Relaxed structures from a DFT study of Zn on Al's site near the interface of amorphous Al2O3 on amorphous In3GaZn2O8

They can include metastable forms and reference structures, such as a clean host or a free molecule. Learned potentials proposed many of the starting structures, and made any amorphous part.

A periodic cell (Al51Ga10In30O158Zn21, charge +1), relaxed in r2SCAN:
270
Lattice="11 0 0 0 11 0 0 0 26.1985" pbc="T T T"
O 0.349 10.09 0.219
In 8.3 3.504 0.33
O 7.538 9.463 0.258
In 2.561 3.754 0.65
O 5.576 7.137 0.649
Zn 6.904 0.21 0.84
Zn 3.576 0.35 0.773
O 9.239 5.176 1.029
Ga 5.748 5.241 1.059
In 3.49 7.45 1.111
In 9.397 9.13 1.106
O 5.965 3.176 1.162
O 1.336 7.746 1.179
O 3.868 5.216 1.431
In 0.09 6.054 1.418
Zn 0.05 2.442 1.608
O 9.183 2.247 1.708
O 3.281 9.683 1.739
O 3.3 2.041 1.922
Zn 1.345 9.719 1.962
O 1.049 3.977 2.284
O 9.424 7.503 2.434
O 5.843 0.1 2.471
O 0.865 0.808 2.559
O 8.846 10.538 2.588
Zn 8.457 5.721 2.715
In 5.332 2.124 2.811
O 6.522 5.612 2.789
O 3.953 7.28 3.177
Zn 4.141 5.201 3.421
Ga 10.335 0.117 3.495
Ga 2.337 1.549 3.467
Zn 8.87 2.741 3.523
O 0.568 6.529 3.621
O 0.241 9.457 3.636
In 4.296 9.477 3.565
O 7.166 1.978 3.946
O 9.44 4.511 4.031
Ga 10.188 7.746 4.132
O 4.713 3.535 4.236
In 7.273 10.702 4.164
O 3.544 0.384 4.284
In 0.65 4.455 4.314
Zn 2.315 7.142 4.282
O 6.145 8.933 4.27
O 10.049 1.511 4.613
In 6.424 6.891 4.575
O 2.661 5.308 4.814
O 1.784 2.587 4.89
O 8.539 7.133 5.042
O 2.945 8.737 5.229
Zn 1.18 9.51 5.375
In 6.336 2.875 5.643
O 8.836 10.162 5.596
O 6.855 5 5.724
O 10.85 8.117 5.908
Zn 4.319 0.507 6.043
O 6.353 0.511 5.992
In 3.184 3.887 6.141
In 8.975 5.008 6.072
O 0.125 4.863 6.311
O 5.14 6.91 6.274
In 9.182 1.038 6.473
Zn 1.189 1.624 6.512
O 4.527 2.377 6.628
O 8.165 2.957 6.755
In 8.88 8.412 6.868
O 1.125 10.7 6.856
Zn 0.406 6.587 7.064
In 3.889 8.27 7.122
Zn 5.857 5.49 7.332
O 10.631 2.075 7.474
O 4.299 10.312 7.606
O 2.123 2.874 7.718
O 9.38 6.435 7.669
O 1.794 7.787 7.863
O 7.16 8.741 8.007
In 6.443 10.765 7.997
O 4.179 4.73 8.082
Ga 0.93 9.489 8.21
O 8.382 0.568 8.375
In 4.003 2.563 8.699
O 10.178 9.166 8.783
O 5.958 1.726 8.904
In 7.792 2.774 8.854
O 6.826 4.834 8.909
In 0.385 3.068 9.113
O 4.361 8.049 9.245
Zn 8.642 5.611 9.256
O 9.444 3.864 9.697
Zn 2.308 7.518 9.806
O 1.816 9.675 9.83
In 3.954 10.13 9.859
O 3.253 1.1 9.985
In 6.575 8.198 9.955
In 4.839 5.209 10.073
In 9.276 0.076 10.173
O 6.074 10.246 10.177
O 10.867 1.352 10.32
Ga 10.175 8.062 10.332
O 1.864 3.764 10.373
O 8.52 7.213 10.406
O 0.555 6.918 10.591
Zn 1.495 0.45 10.654
O 4.644 3.251 10.713
Zn 5.968 1.612 10.908
O 7.964 1.668 10.863
O 3.22 6.318 11.054
O 6.028 6.511 11.162
O 9.873 9.531 11.502
Ga 3.01 2.756 11.555
In 1.437 5.332 11.838
In 9.224 2.953 11.865
O 3.742 9.563 11.995
Zn 7.904 6.39 12.138
O 2.091 1.311 12.3
In 4.493 7.493 12.301
O 10.853 4.013 12.392
O 7.941 4.532 12.551
O 6.249 8.617 12.632
O 5.291 1.251 12.668
O 2.905 4.089 12.833
Zn 5.502 10.373 12.802
O 10.009 1.404 13.269
Ga 9.921 8.996 13.289
O 8.696 7.601 13.462
Ga 0.825 1.46 13.588
In 2.448 9.492 13.625
O 0.623 8.399 13.698
O 0.914 5.684 13.987
O 3.377 7.551 13.981
Al 10.947 4.251 14.123
Ga 5.886 2.078 14.182
O 5.674 3.921 14.203
Al 7.527 4.24 14.247
O 7.701 2.434 14.417
Zn 3.831 4.48 14.374
In 7.123 8.516 14.561
O 6.357 10.48 14.638
O 1.309 10.976 14.557
O 0.912 2.906 14.716
O 9.408 9.955 14.805
Al 0.757 7.113 14.921
O 9.425 4.538 14.968
In 9.132 1.105 15.199
O 7.27 5.743 15.281
O 3.056 9.413 15.692
O 10.209 7.277 15.816
Al 3.639 7.664 15.833
O 5.229 1.588 15.892
O 4.033 5.79 15.871
Al 8.955 6.003 15.917
O 5.598 7.713 15.881
O 1.915 6.911 16.206
Al 6.135 0.083 16.266
O 3.001 3.546 16.251
Al 5.759 5.868 16.335
Al 9.761 8.976 16.284
Al 1.815 10.551 16.251
Al 1.201 2.672 16.478
O 8.074 8.47 16.578
O 10.357 2.114 16.679
Al 2.375 5.218 16.678
O 7.807 0.457 16.777
O 2.025 1.172 16.866
Al 4.542 2.896 16.926
O 0.276 9.749 16.917
O 0.649 4.34 17.048
O 5.741 4.193 17.174
Al 9.743 3.618 17.428
O 5.484 9.867 17.356
O 8.893 5.219 17.503
Al 6.541 8.246 17.475
O 3.856 7.784 17.843
O 8.014 2.963 17.866
O 6.578 6.418 17.873
Al 7.239 4.594 18.121
O 2.59 10.289 18.197
Al 7.897 1.289 18.337
Al 4.093 9.435 18.333
O 4.189 2.066 18.423
O 2.561 5.323 18.436
Al 0.825 9.652 18.647
Al 2.536 1.161 18.688
O 1.42 2.591 18.819
Al 2.714 6.989 18.922
Al 1.122 4.384 19.067
O 1.327 8.029 19.114
O 6.452 0.671 19.169
O 10.19 3.522 19.211
O 6.85 8.722 19.171
O 10.15 9.106 19.267
O 9.313 0.907 19.353
Al 10.874 1.873 19.543
O 0.048 5.764 19.457
O 0.777 0.225 19.558
Al 5.052 1.604 19.933
O 7.534 4.753 19.912
Zn 7.249 6.962 19.879
Al 10.727 7.469 19.894
Al 9.44 5.05 20.036
O 4.516 9.409 20.137
O 9.054 6.842 20.256
Al 6.373 10.072 20.276
Al 9.455 10.368 20.25
O 3.347 0.93 20.38
O 3.349 6.854 20.553
O 5.885 2.889 20.945
O 1.824 4.337 20.895
O 5.783 6.376 20.949
O 7.957 10.271 21.094
O 0.418 1.916 21.288
Al 6.109 4.678 21.326
Al 4.78 7.811 21.29
O 5.549 0.417 21.397
Al 0.932 0.2 21.451
Al 3.791 10.547 21.471
Al 2.945 5.518 21.623
O 0.237 7.412 21.61
O 2.089 9.861 21.564
O 9.825 4.615 21.716
O 10.408 10.383 21.724
O 6.157 8.802 21.938
Al 1.379 3.103 22.083
O 4.317 4.566 22.228
Al 6.433 1.748 22.267
Al 1.742 8.193 22.423
Al 0.14 5.743 22.58
O 3.624 8.275 22.62
Al 7.55 9.54 22.643
O 8.121 2.197 22.719
O 7.17 4.813 22.834
O 1.907 6.326 22.814
O 2.754 2.377 22.989
Al 8.748 3.939 22.954
O 0.707 4.066 23.349
O 3.965 10.907 23.306
O 0.97 0.408 23.448
Al 10.455 9.999 23.43
Al 4.1 3.395 23.532
O 8.979 8.89 23.462
O 7.02 0.002 23.637
O 5.559 2.385 23.693
Al 2.615 0.839 23.881
O 9.983 5.989 23.863
O 0.74 8.803 23.873
O 4.986 6.386 24.137
Al 8.351 1.238 24.241
Al 6.548 5.729 24.245
Al 4.122 7.853 24.239
Al 5.37 10.751 24.378
Al 9.251 7.405 24.455
O 9.788 0.278 24.581
O 9.326 3.476 24.593
O 7.547 7.094 24.842
O 5.352 9.052 24.84
Al 0.043 3.923 24.954
O 3.982 3.373 25.312
Al 0.486 0.634 25.368
O 2.79 8.022 25.362
O 2.313 0.649 25.563
Al 5.661 2.574 25.61
O 6.584 4.573 25.588
Al 0.999 8.42 25.645
O 7.43 1.754 25.664
O 5.162 0.739 25.844
O 0.406 2.366 25.846
Al 6.534 8.179 25.84
O 10.234 7.812 25.857
O 1.021 4.979 25.991

A periodic cell (Al51Ga10In30O158Zn21, net moment 1 μB), relaxed in HSE06:
270
Lattice="11 0 0 0 11 0 0 0 26.1985" pbc="T T T"
O 0.331 10.062 0.225
In 8.307 3.507 0.31
O 7.532 9.445 0.253
O 5.547 7.15 0.647
In 2.583 3.738 0.686
Zn 6.907 0.191 0.845
Zn 3.576 0.326 0.779
O 9.254 5.16 1.029
O 5.956 3.171 1.141
Ga 5.75 5.255 1.06
In 3.467 7.435 1.114
In 9.374 9.085 1.113
O 1.309 7.701 1.155
O 3.872 5.207 1.43
In 0.107 5.991 1.433
Zn 0.052 2.396 1.615
O 9.177 2.259 1.688
O 3.266 9.652 1.748
O 3.286 2.01 1.928
Zn 1.33 9.702 1.971
O 1.044 3.955 2.278
O 9.448 7.475 2.421
O 5.837 0.109 2.457
O 0.856 0.782 2.585
O 8.844 10.504 2.587
Zn 8.466 5.696 2.721
In 5.349 2.116 2.786
O 6.529 5.637 2.77
O 3.915 7.253 3.163
Zn 4.142 5.17 3.437
Ga 10.318 0.076 3.521
Ga 2.34 1.52 3.492
Zn 8.862 2.703 3.521
O 0.571 6.482 3.613
O 0.239 9.429 3.641
In 4.263 9.429 3.585
O 7.155 1.949 3.953
O 9.441 4.478 4.029
Ga 10.2 7.71 4.124
O 4.731 3.495 4.191
O 6.14 8.919 4.201
In 7.255 10.691 4.18
O 3.515 0.326 4.299
In 0.648 4.414 4.321
Zn 2.315 7.084 4.307
O 10.02 1.478 4.613
In 6.443 6.894 4.59
O 2.667 5.251 4.836
O 1.769 2.565 4.896
O 8.544 7.131 5.018
O 2.938 8.685 5.233
Zn 1.182 9.476 5.392
In 6.311 2.877 5.624
O 8.827 10.169 5.605
O 6.861 4.987 5.685
O 10.842 8.085 5.895
O 6.348 0.489 6.003
Zn 4.325 0.498 6.052
In 8.964 4.969 6.065
In 3.117 3.877 6.229
O 0.111 4.851 6.29
O 5.166 6.929 6.262
In 9.159 1.046 6.495
Zn 1.17 1.586 6.545
O 4.514 2.383 6.612
O 8.111 2.941 6.758
In 8.89 8.401 6.851
O 1.158 10.651 6.873
Zn 0.374 6.566 7.076
In 3.893 8.241 7.122
Zn 5.862 5.468 7.314
O 10.598 2.048 7.493
O 9.35 6.404 7.647
O 4.323 10.271 7.597
O 2.125 2.826 7.764
O 1.788 7.753 7.867
O 7.18 8.737 7.972
In 6.449 10.753 8.008
O 4.168 4.709 8.072
Ga 0.932 9.46 8.224
O 8.369 0.555 8.413
In 4.008 2.528 8.699
O 10.184 9.119 8.773
O 5.961 1.715 8.926
In 7.78 2.78 8.857
O 6.819 4.821 8.922
In 0.359 3.011 9.116
O 4.384 8.009 9.214
Zn 8.629 5.595 9.259
O 9.43 3.842 9.728
Zn 2.245 7.511 9.821
O 1.829 9.634 9.834
In 3.967 10.08 9.842
In 6.553 8.142 9.871
O 3.295 1.035 9.954
In 4.787 5.227 10.036
In 9.26 0.116 10.215
O 6.078 10.171 10.171
O 10.896 1.301 10.328
Ga 10.129 8.068 10.34
O 1.77 3.793 10.404
O 8.485 7.203 10.41
O 0.498 6.925 10.646
Zn 1.551 0.445 10.651
O 4.581 3.274 10.7
Zn 5.938 1.658 10.918
O 7.961 1.704 10.898
O 3.18 6.329 11.048
O 5.985 6.509 11.135
O 9.827 9.534 11.512
Ga 2.955 2.851 11.569
In 9.191 3.001 11.907
In 1.379 5.354 11.868
O 3.718 9.541 11.998
Zn 7.84 6.441 12.166
O 2.101 1.375 12.29
In 4.464 7.486 12.285
O 10.811 4.033 12.475
O 5.337 1.237 12.678
O 7.963 4.589 12.658
O 6.208 8.557 12.705
O 2.884 4.167 12.844
Zn 5.513 10.348 12.775
O 10.023 1.436 13.296
Ga 9.911 9 13.301
O 8.68 7.627 13.502
Ga 0.842 1.484 13.584
In 2.449 9.46 13.63
O 0.61 8.405 13.734
O 0.875 5.698 14.029
O 3.383 7.539 13.992
Ga 5.913 2.045 14.193
O 5.67 3.89 14.249
Al 10.946 4.249 14.203
Al 7.49 4.235 14.315
O 7.718 2.442 14.438
Zn 3.84 4.481 14.382
O 1.34 10.98 14.526
In 7.104 8.541 14.584
O 0.935 2.904 14.747
O 6.378 10.507 14.652
O 9.431 9.981 14.815
Al 0.75 7.122 14.959
In 9.155 1.121 15.211
O 9.477 4.494 15.173
O 7.288 5.717 15.36
O 3.04 9.398 15.696
Al 3.644 7.661 15.835
O 5.262 1.605 15.914
O 4.049 5.796 15.894
O 10.21 7.293 15.863
O 5.606 7.718 15.91
Al 8.955 6.027 16.003
O 1.924 6.905 16.226
Al 1.812 10.552 16.221
Al 6.158 0.097 16.276
O 3.025 3.551 16.26
Al 9.757 8.997 16.282
Al 5.764 5.89 16.397
Al 1.223 2.662 16.508
O 8.076 8.484 16.579
O 10.388 2.1 16.698
Al 2.396 5.214 16.684
O 7.83 0.465 16.785
O 2.066 1.157 16.844
Al 4.572 2.921 16.927
O 0.282 9.76 16.913
O 0.677 4.348 17.046
O 5.746 4.223 17.236
Al 9.759 3.658 17.345
O 5.467 9.898 17.346
Al 6.546 8.281 17.489
O 8.929 5.276 17.608
O 8.043 2.998 17.788
O 3.857 7.798 17.845
O 6.596 6.453 17.914
Al 7.266 4.615 18.16
O 2.591 10.293 18.219
Al 7.919 1.34 18.314
Al 4.098 9.447 18.33
O 4.197 2.089 18.415
O 2.568 5.32 18.44
Al 0.83 9.656 18.637
Al 2.568 1.164 18.657
O 1.427 2.569 18.765
Al 2.71 6.993 18.898
Al 1.112 4.368 19.04
O 1.319 8.027 19.108
O 6.469 0.747 19.166
O 10.221 3.53 19.161
O 6.86 8.811 19.151
O 9.313 0.922 19.345
O 10.152 9.103 19.256
Al 10.878 1.878 19.501
O 0.106 5.747 19.531
O 0.757 0.214 19.558
Al 10.711 7.444 19.838
Al 5.056 1.653 19.923
O 7.56 4.67 19.933
Zn 7.287 7.088 19.905
Al 9.438 5.047 19.997
O 4.521 9.436 20.14
O 9.09 6.816 20.248
Al 6.381 10.133 20.241
Al 9.459 10.378 20.228
O 3.357 0.96 20.361
O 3.383 6.853 20.516
O 1.854 4.271 20.855
O 5.833 2.935 20.972
O 5.827 6.39 20.982
O 7.961 10.29 21.085
O 0.424 1.916 21.263
Al 6.227 4.707 21.265
Al 4.793 7.802 21.294
Al 0.925 0.207 21.429
O 5.56 0.458 21.384
Al 3.821 10.596 21.439
Al 2.934 5.494 21.528
O 0.255 7.48 21.627
O 2.12 9.899 21.574
O 9.82 4.544 21.689
O 10.419 10.357 21.704
O 6.131 8.829 21.954
Al 1.395 3.087 22.068
Al 6.407 1.802 22.268
O 4.225 4.603 22.295
Al 1.77 8.293 22.445
Al 0.036 5.653 22.547
O 1.748 6.366 22.607
O 3.599 8.205 22.637
Al 7.538 9.556 22.624
O 8.097 2.201 22.737
O 7.173 4.805 22.845
O 2.738 2.353 23.006
Al 8.746 3.938 22.967
O 0.724 4.075 23.338
O 3.972 10.898 23.279
O 0.952 0.405 23.435
O 8.972 8.899 23.426
Al 10.443 10.008 23.417
Al 4.071 3.4 23.547
O 7.015 10.988 23.646
O 5.535 2.389 23.702
O 9.885 6.003 23.777
Al 2.606 0.804 23.867
O 0.743 8.825 23.871
Al 8.328 1.215 24.237
Al 6.54 5.731 24.244
O 4.983 6.388 24.18
Al 4.122 7.848 24.262
Al 9.217 7.42 24.426
Al 5.365 10.752 24.367
O 9.777 0.269 24.568
O 9.362 3.474 24.589
O 7.522 7.115 24.824
O 5.324 9.062 24.85
Al 0.087 3.838 24.958
O 3.967 3.353 25.325
Al 0.489 0.584 25.364
O 2.761 7.985 25.351
O 2.315 0.562 25.54
Al 5.646 2.554 25.613
O 6.606 4.601 25.604
O 7.425 1.759 25.652
Al 0.972 8.406 25.651
O 5.156 0.728 25.834
O 0.424 2.302 25.844
O 10.21 7.821 25.811
Al 6.509 8.178 25.836
O 1.031 4.917 25.986

A periodic cell (Al51Ga10In30O158Zn21, charge -1), relaxed in HSE06:
270
Lattice="11 0 0 0 11 0 0 0 26.1985" pbc="T T T"
O 0.342 10.077 0.225
In 8.308 3.504 0.313
O 7.532 9.439 0.253
O 5.571 7.156 0.648
In 2.587 3.745 0.66
Zn 6.895 0.181 0.826
Zn 3.576 0.334 0.77
O 9.259 5.155 1.04
Ga 5.76 5.263 1.048
O 5.979 3.17 1.139
In 3.49 7.45 1.102
In 9.381 9.1 1.099
O 1.33 7.715 1.157
O 3.883 5.209 1.42
In 0.103 6.022 1.412
Zn 0.06 2.417 1.597
O 9.187 2.262 1.696
O 3.277 9.669 1.753
O 3.303 2.022 1.925
Zn 1.338 9.707 1.958
O 1.065 3.953 2.287
O 9.447 7.488 2.421
O 5.849 0.109 2.465
O 0.867 0.797 2.577
O 8.853 10.506 2.589
Zn 8.469 5.706 2.719
In 5.36 2.119 2.779
O 6.53 5.637 2.772
O 3.929 7.261 3.157
Zn 4.143 5.167 3.421
Ga 10.333 0.093 3.498
Ga 2.347 1.538 3.481
Zn 8.871 2.71 3.522
O 0.573 6.496 3.609
O 0.246 9.441 3.637
In 4.273 9.444 3.581
O 7.164 1.956 3.954
O 9.443 4.486 4.032
Ga 10.201 7.723 4.118
O 4.734 3.496 4.188
O 6.142 8.925 4.213
In 7.264 10.695 4.174
O 3.514 0.338 4.298
In 0.653 4.428 4.309
Zn 2.323 7.094 4.288
O 10.027 1.477 4.613
In 6.438 6.895 4.583
O 2.676 5.262 4.831
O 1.775 2.574 4.894
O 8.542 7.135 5.017
O 2.942 8.692 5.226
Zn 1.186 9.484 5.383
In 6.313 2.883 5.619
O 8.817 10.169 5.612
O 6.86 4.992 5.688
O 10.84 8.096 5.892
Zn 4.324 0.51 6.047
O 6.345 0.496 5.997
In 8.966 4.975 6.061
In 3.118 3.882 6.221
O 0.117 4.859 6.283
O 5.168 6.936 6.264
In 9.16 1.048 6.49
Zn 1.168 1.592 6.532
O 4.518 2.393 6.614
O 8.113 2.945 6.754
In 8.884 8.402 6.846
O 1.159 10.657 6.867
Zn 0.375 6.574 7.066
In 3.893 8.253 7.114
Zn 5.858 5.472 7.314
O 10.6 2.048 7.488
O 9.351 6.407 7.643
O 4.319 10.282 7.593
O 2.125 2.828 7.755
O 1.788 7.761 7.856
O 7.176 8.739 7.972
In 6.445 10.757 8
O 4.166 4.716 8.076
Ga 0.93 9.466 8.217
O 8.366 0.556 8.403
In 4.003 2.535 8.701
O 10.182 9.127 8.77
O 5.956 1.718 8.924
In 7.776 2.779 8.852
O 6.819 4.822 8.919
In 0.362 3.008 9.114
O 4.376 8.024 9.21
Zn 8.631 5.592 9.256
O 9.431 3.838 9.71
Zn 2.253 7.517 9.81
O 1.827 9.638 9.827
In 3.965 10.087 9.847
In 6.549 8.152 9.874
O 3.29 1.041 9.958
In 4.795 5.221 10.042
In 9.261 0.107 10.2
O 6.075 10.181 10.159
O 10.896 1.294 10.315
Ga 10.131 8.068 10.335
O 1.791 3.785 10.386
O 8.486 7.206 10.398
O 0.501 6.922 10.619
Zn 1.548 0.441 10.658
O 4.586 3.27 10.702
Zn 5.94 1.648 10.92
O 7.96 1.69 10.885
O 3.184 6.331 11.038
O 5.981 6.521 11.128
O 9.826 9.533 11.505
Ga 2.959 2.843 11.574
In 1.389 5.351 11.846
In 9.183 2.986 11.901
O 3.704 9.548 12.002
Zn 7.84 6.435 12.153
O 2.091 1.372 12.294
In 4.456 7.491 12.288
O 10.826 4.007 12.419
O 7.921 4.569 12.586
O 5.327 1.242 12.681
O 6.195 8.567 12.699
O 2.889 4.166 12.841
Zn 5.492 10.354 12.806
O 10.015 1.426 13.294
Ga 9.897 9.005 13.301
O 8.663 7.635 13.479
Ga 0.833 1.476 13.593
In 2.44 9.46 13.647
O 0.6 8.411 13.721
O 0.851 5.709 13.972
O 3.375 7.535 13.991
Al 10.932 4.252 14.146
Ga 5.9 2.062 14.198
O 5.67 3.902 14.228
Al 7.511 4.247 14.276
O 7.71 2.441 14.415
Zn 3.834 4.478 14.392
O 1.345 10.988 14.547
In 7.083 8.523 14.588
O 0.92 2.918 14.728
O 6.364 10.496 14.658
O 9.426 9.982 14.816
Al 0.73 7.114 14.936
O 9.414 4.54 14.993
In 9.131 1.121 15.214
O 7.258 5.739 15.314
O 3.023 9.385 15.701
O 10.185 7.284 15.83
Al 3.625 7.645 15.848
O 5.245 1.601 15.913
O 4.036 5.786 15.901
Al 8.941 6 15.945
O 5.584 7.712 15.911
O 1.903 6.883 16.197
Al 6.14 0.089 16.284
O 3.012 3.543 16.262
Al 9.745 8.986 16.285
Al 1.806 10.546 16.257
Al 5.758 5.876 16.387
Al 1.199 2.674 16.492
O 8.057 8.495 16.57
O 10.361 2.122 16.676
Al 2.373 5.207 16.701
O 7.811 0.464 16.788
O 2.016 1.167 16.869
Al 4.553 2.907 16.948
O 0.266 9.746 16.921
O 0.658 4.34 17.042
O 5.742 4.204 17.224
O 5.443 9.884 17.34
Al 9.746 3.622 17.437
O 8.9 5.221 17.524
Al 6.534 8.268 17.489
O 8.026 2.968 17.833
O 6.59 6.438 17.897
O 3.829 7.777 17.857
Al 7.256 4.598 18.169
O 2.578 10.286 18.195
Al 7.902 1.31 18.338
Al 4.08 9.429 18.335
O 4.178 2.068 18.432
O 2.563 5.318 18.449
Al 2.53 1.155 18.689
Al 0.812 9.638 18.655
O 1.421 2.59 18.816
Al 2.697 6.981 18.95
Al 1.124 4.385 19.098
O 1.318 8.025 19.127
O 6.841 8.797 19.146
O 6.45 0.71 19.17
O 10.199 3.517 19.209
O 9.317 0.914 19.349
O 10.15 9.108 19.28
Al 10.879 1.878 19.545
O 0.079 5.749 19.494
O 0.776 0.224 19.555
Al 5.041 1.613 19.943
O 7.547 4.66 19.94
Zn 7.264 7.072 19.908
Al 10.707 7.448 19.939
Al 9.437 5.064 20.045
O 4.507 9.408 20.137
O 9.056 6.81 20.209
Al 9.455 10.375 20.244
Al 6.368 10.1 20.26
O 3.348 0.917 20.377
O 3.36 6.839 20.569
O 1.867 4.319 20.909
O 5.85 2.889 20.971
O 5.811 6.376 20.976
O 7.954 10.293 21.085
O 0.441 1.913 21.284
Al 6.186 4.683 21.288
Al 4.794 7.795 21.291
Al 0.935 0.197 21.441
O 5.55 0.42 21.396
Al 3.788 10.531 21.465
O 0.242 7.451 21.633
O 2.087 9.865 21.576
O 9.86 4.596 21.715
Al 2.958 5.514 21.666
O 10.398 10.412 21.722
O 6.159 8.814 21.93
Al 1.388 3.106 22.087
Al 6.434 1.76 22.264
O 4.325 4.573 22.28
Al 1.734 8.156 22.411
Al 0.156 5.774 22.56
O 3.628 8.277 22.611
Al 7.552 9.551 22.624
O 8.12 2.21 22.725
O 7.191 4.808 22.845
O 1.928 6.312 22.854
O 2.755 2.364 23
Al 8.783 3.963 22.959
O 3.968 10.905 23.296
O 0.716 4.057 23.355
O 8.977 8.894 23.441
Al 10.459 9.988 23.413
O 0.964 0.404 23.451
Al 4.106 3.378 23.534
O 7.029 0.002 23.631
O 5.558 2.357 23.706
O 9.973 5.981 23.84
Al 2.612 0.821 23.871
O 0.745 8.808 23.88
Al 8.358 1.241 24.229
Al 6.553 5.734 24.232
O 5.007 6.422 24.173
Al 4.113 7.868 24.231
Al 9.257 7.406 24.424
Al 5.377 10.763 24.356
O 9.786 0.267 24.57
O 9.344 3.466 24.598
O 7.555 7.101 24.823
O 5.348 9.069 24.828
Al 0.067 3.885 24.95
O 3.992 3.352 25.318
Al 0.489 0.606 25.35
O 2.796 8.039 25.372
O 2.317 0.61 25.551
Al 5.665 2.549 25.608
O 6.605 4.604 25.6
Al 0.992 8.418 25.64
O 7.437 1.752 25.654
O 5.169 0.723 25.842
O 0.413 2.329 25.839
O 10.224 7.817 25.836
Al 6.522 8.171 25.807
O 1.031 4.931 26.005
